Simulation summary

GeSi₃C in R3m, no. 160, silicon-site cobalt (Co_Si) (site 3 of 6), 1 of 18 replaced by r²SCAN -> density of states within about 0.4 eV of the Fermi level 0.158 states/eV per atom
B₄PAs₂Sb in R3m, no. 160, boron-site silicon (Si_B) (next to 4 As), 1 of 16 replaced by GGA-PBEsol -> substitution energy 1.60 eV